Simulation summary

Calculations on cubic CaCu<sub>2</sub>In (space group Fm-3m, No. 225) with PET-OMAD-S (machine-learned potential) yield a polycrystalline longitudinal elastic wave velocity v<sub>l</sub> of 3.920 km/s, a shear sound speed (polycrystalline) of 1.910 km/s and a Debye characteristic temperature from elastic data of 244.9 K.